We ran PW91 on PtNa2C2 (P-3m1, No. 164) and found that its CBM effective mass is 0.15 m_e. We ran r²SCAN on TaPb2AlO6 (Pmm2, No. 25) (on the lattice of ScPb2TaO6) (remark: doubtful) and found that its CBM effective mass is 0.51 m_e. We ran PBEsol on PtBaF6 (R-3, No. 148) and found that its CBM effective mass is 2.60 m_e. When LiTaO3 (R-3c) (+3% biaxial strain in the (0001) plane) is calculated with PBEsol (remark: doubtful), the CBM effective mass is 0.59 m_e. We ran PBEsol on Ga3Sc2YN6 (C2, No. 5) (+0.5% biaxial strain in the (010) plane) and found that its CBM effective mass is 0.46 m_e. When PbSiCl6 (P312, No. 149) is calculated with PBEsol+D3 (remark: doubtful), the CBM effective mass is 1.57 m_e. We ran r²SCAN on Pb2F2ClBr (P4mm, No. 99) (+1.5% uniaxial strain along [100]) and found that its CBM effective mass is 0.45 m_e. We ran PBE+D3(BJ) on InGa3Se3S (P3m1) (+1% biaxial strain in the (0001) plane) and found that its CBM effective mass is 0.11 m_e. When CaCO3 (Pnma, No. 62) (-1% uniaxial strain along [001]) is calculated with PBE, the CBM effective mass is 1.42 m_e. We ran revPBE+D3(BJ) on SnSi3O8 (C2, No. 5) (-2.4% biaxial strain in the (001) plane) and found that its CBM effective mass is 0.79 m_e. When ZrSi2N4 (Pm, No. 6) (-1.2% uniaxial strain along [010]) is calculated with r²SCAN (remark: doubtful: the k-points may have missed a band edge, or a crossing of bands), the CBM effective mass is 1.09 m_e. When MoVTaO8 (Cm, No. 8) (-4.5% biaxial strain in the (100) plane, other dimensions held) is calculated with r²SCAN, the CBM effective mass is 1.16 m_e. When a sheet of PtTe2 is calculated with LDA (remark: doubtful), the CBM effective mass is 0.36 m_e. We ran PBEsol on Pb2Cs2Cl3I3 (Pmm2, No. 25) and found that its CBM effective mass is 0.25 m_e. We ran AM05 on AlGaMgSe4 (I-4, No. 82) (at 1 GPa) and found that its CBM effective mass is 0.21 m_e. We ran GLLB-SC on NaLiSe (F-43m) and found that its CBM effective mass is 0.32 m_e.